Simulation summary

Task: estimate the ωB97M-V//ωB97X-D3(BJ) result for gaseous Co(EtCp)(OH)⁺ (singlet, cation of: (ethylcyclopentadienyl)(hydroxo)cobalt) (remark: a ground state's spin is unsure).
Answer: singlet → quintet electronic energy change ΔE 0.46 eV